DFT results

| Formula | Symmetry | Functional | Result |
|---|---|---|---|
| Ba4SbPO | I4mm, tetragonal | HSE | calculated direct band gap 1.21 eV; calculated band gap including spin-orbit coupling 1.07 eV; calculated min. direct gap (incl. SOC) 1.07 eV |
| Ga4TiO8 | C2/m, monoclinic | HSE | calculated direct band gap 4.28 eV; calculated band gap including spin-orbit coupling 4.26 eV |
| Y7FeBr12 | P-1, triclinic | HSE | calculated direct band gap 0.50 eV |
| RaPb2P2 | R-3m, rhombohedral | HSE | calculated direct band gap 0.41 eV; calculated band gap including spin-orbit coupling 0.20 eV; calculated min. direct gap (incl. SOC) 0.20 eV |
| NaCa2AcS4 | P2/m | HSE | calculated direct band gap 2.72 eV; calculated band gap including spin-orbit coupling 2.71 eV; calculated min. direct gap (incl. SOC) 2.71 eV |
| LiMg4Ru2H13 | P6_3/mmc, hexagonal | HSE | calculated direct band gap 4.53 eV; calculated band gap including spin-orbit coupling 4.50 eV |
| Zn3SbI3 | Pm, monoclinic | HSE | calculated direct band gap 1.90 eV; calculated band gap including spin-orbit coupling 1.82 eV; calculated min. direct gap (incl. SOC) 1.82 eV |
| MgMnSnCl6 | P-31c, trigonal | HSE | calculated direct band gap 4.15 eV; calculated band gap including spin-orbit coupling 3.94 eV |
| Na2CeGeTe4 | P2/m, monoclinic | HSE | calculated direct band gap 0.84 eV; calculated band gap including spin-orbit coupling 0.67 eV; calculated min. direct gap (incl. SOC) 0.70 eV |
| ScNi4Sb | F-43m, cubic | HSE | calculated direct band gap 0.66 eV |
| CeMnCl6 | C2/m, monoclinic | HSE | calculated direct band gap 1.97 eV |
| LaInSn2Br8 | P2/m, monoclinic | HSE | calculated direct band gap 2.84 eV; calculated band gap including spin-orbit coupling 2.37 eV; calculated min. direct gap (incl. SOC) 2.75 eV |